Computed values

formula & space group & functional & remark & MLIP activation barrier E$_a$ for H$_2$ dissociation from the gas phase at MLIP-optimized geometries [eV] & H$_2$ dissociation barrier from the adsorbed state, with energies and relaxed structures from a machine-learned interatomic potential [eV] & MLIP transition-state energy for H$_2$ dissociation on MLIP-relaxed structures [eV] & co-adsorption energy of neighbouring H$_2$ fragments from a machine-learning interatomic potential at its own optimised geometries [eV] \\
\hline
Ni1 Rh2 Sb3 Te3(110) slab & Pmn2$_1$ & PET-MAD, on structures that it relaxed and DFT didn't & on (110), nearest to Rh & 0.33 & 0.46 & 0.33 & 0.26 \\